Task: estimate the r²SCAN molecular dynamics result for the recoil ejection of S from the surface of (111) surface of copper, initially bare, with 6.1 sulfur atoms added per square nanometer (outermost S atom with 3 S-Cu bonds to the surface, 4.769 eV recoil along the outward surface normal, 0.66 nm² cell, 0 K, single trajectory).
Answer: E$_{kin}$,⊥ of the S atom at 10.08 fs 3.63 eV, E$_{kin}$,⊥ of the S atom at 23.26 fs 1.88 eV, E$_{kin}$,⊥ of the S atom at 42.09 fs 0.90 eV, E$_{kin}$,⊥ of the S atom at 67.07 fs 0.47 eV and E$_{kin}$,⊥ of the S atom at 101.04 fs 0.28 eV